[SevenNet-l3i5 (machine-learned potential)] Mg2TiSiO6 (Cm): V/N = 11.3 Å³/atom
[r2SCAN+D3(BJ)] barium copper sulfur fluoride (BaCuSF) (P4/nmm): V/N = 18.7 Å³/atom